Calculated properties

Formula; Case; Method; Remark; Ru 3d5/2 CLS relative to the substrate component [eV]
bare RuAl(110); "surface Ru atom (bonded to 6 Al and 4 Ru, and to Mo of the adsorbate; 0.3 Å below the adsorbate-free surface's top heavy atom) beside intact adsorbed MoF6, coverage 1.00 per nm²"; RPBE ΔSCF on r2SCAN+rVV10 geometries; "its lab check passed, but had no case like this; partly dissociated, with a bond stretched by over 18%; at best metastable, as a reacted form is lower"; 0.52